Within PBE, PbGe5 (C2/m, No. 12) (+3% [100] uniaxial strain) is found to have an a of 16.30 Å, a lattice parameter b of 4.115 Å, a c lattice constant of 10.09 Å, a D_calc of 5.819 g/cm^3, an average nearest-neighbor distance of 2.548 Å and a minimum first-shell coordination distance d_min of Ge of 2.457 Å. Within PBEsol, alpha-silicon nitride is found to have an a of 7.771 Å, a c lattice constant of 5.633 Å, a D_calc of 3.163 g/cm^3 and an average nearest-neighbor distance of 1.732 Å. As measured, Si3N4 (P31c) has a = 7.748 Å (α, X-ray diffraction) and a density of 3.16 g/cm³ (α, observed density, may contain some oxygen).